the (100) Ir2NbTiY surface (space group I-4m2) (8.6 Å film) was studied in r²SCAN+SOC, where its density of states within about 0.2 eV of the Fermi energy equals 0.932 states/eV per atom.